Simulation summary

Q: What does r2SCAN+D4 give for Ca2CdZnSe4 (space group Amm2) (remark: without LO-TO splitting)?
A: The maximum zone-center phonon frequency (no LO-TO splitting) is 241 cm-1.

Q: What does HSE06 give for AlZn3Sc2 (space group Cm)?
A: The density of states N(E) averaged over approximately EF ± 0.2 eV is 0.475 states/eV per atom.

Task: estimate the PET-OMat-S (machine-learned potential) result for Hf3PtZn2 (space group P-3m1).
Answer: average volume per atom 18.2 Å3/atom

Task: estimate the MS-B86bl result for Nb3VGa2C2 (space group P3m1) (remark: doubtful: it includes the strain energy of another functional's geometry).
Answer: ΔHf -0.56 eV per atom

Q: What does optB86b-vdW give for fcc silver (biaxial ε∥ = +3%, (111) plane) (remark: doubtful)?
A: The elastic strain energy is 15.18 meV/atom.

Task: estimate the HSE06 result for CaB2HfO6 (space group R-3c).
Answer: lattice parameter along the a axis 4.902 Å, lattice constant c 32.91 Å, theoretical density 4.891 g/cm³ and avg. NN distance rNN 1.548 Å

Q: What does HISS give for Ag2PbSiS3Se (space group P1)?
A: The electron band mass is 0.63 m0.

Task: estimate the r2SCAN result for Ir2Hf (space group Cmmm).
Answer: calculated energy band gap 0.00 eV

Task: estimate the r2SCAN+D3(BJ) result for cadmium cyanamide (CdCN2) (space group R-3m) (sheared by +1.2% between the [11-20] and [1-100] axes).
Answer: lowest optical phonon frequency at Γ (imaginary shown as negative) 198.9 cm-1, average ε∞ 4.152 and directionally averaged long-wavelength refractive index 2.038

Q: What does PET-OMat-S (machine-learned potential) give for Ca2Mg4Pd3Pt (space group Amm2)?
A: The average volume per atom is 21.3 Å3/atom.

Task: estimate the PBEsol result for Al3AgFeMn (space group I4/mmm).
Answer: ΔHf -0.23 eV per atom

Q: What does r2SCAN give for Al6AuCa (space group P4/mmm)?
A: The room-temperature resistivity is 11.3 μΩ cm.

Q: What does r2SCAN give for Zn2Li2RbCsO4 (space group C222) (ε_[001] = +1%, uniaxial)?
A: The elastic strain energy is 0.529 meV/atom and the uniaxial stress σ (positive in tension) is 1.158 GPa.

Task: estimate the PBEsol result for AlB4P4Sb (space group I-4).
Answer: calculated direct band gap 1.595 eV

Measurements on AlAsO4 (P3121) find a formation enthalpy of -1431.1 kJ/mol (298.15 K).
Task: estimate the HSE06 result for aluminum arsenate (AlAsO4) (space group F-43m).
Answer: ΔHf -2.08 eV per atom

Task: estimate the MN15 result for SrCsH2F (space group P4/mmm).
Answer: calculated energy band gap 5.12 eV